DFT results

compound, symmetry, theory, theoretical smallest valence-to-conduction band gap at the same k-point [eV]
Ba2SrTi3O9, Pmm2, vdW-DF-cx, 2.338